First-principles data

According to LDA, NbMo2PtSe8 (space group P2/m, #10) (remark: doubtful: it includes the strain energy of another functional's geometry) has an energy of formation of -0.42 eV/atom.

According to WC, LaZr2Sn (space group Cmcm, #63) has an energy of formation of -0.46 eV/atom.

At the HSE level, Ba2Pd2SeS3 (space group Ima2, #46) shows an energy of formation of -1.43 eV/atom.

At the SOGGA level, a sheet of NpTeO5 shows an energy of formation of -1.94 eV/atom.

At the LDA level, Co2CrS4 (space group I-42m) (remark: doubtful: it includes the strain energy of another functional's geometry) shows an energy of formation of -0.61 eV/atom.

At the OFR2 level, LaGeTaO6 (space group P42nm, #102) shows an energy of formation of -2.61 eV/atom.

At the HSE level, HfAuAg (space group I4mm, #107) (remark: doubtful: it includes the strain energy of another functional's geometry) shows an energy of formation of -0.28 eV/atom.

At the GGA-PBEsol level, BaTa2As2O11 (space group R-3m, #166) shows an energy of formation of -2.30 eV/atom.

According to r²SCAN, TaFeP (space group Pnma, #62) has an energy of formation of -0.72 eV/atom.

According to r²SCAN, Li2TcF6 (space group P-3m1, #164) has an energy of formation of -2.53 eV/atom.

At the HSE level, NiPdSn2 (space group P21/m) shows an energy of formation of -0.36 eV/atom.

At the PET-MAD-S 1.6 (machine-learned potential) level, Nb2GeAs3 (space group P-4m2, #115) shows an energy of formation of -0.48 eV/atom.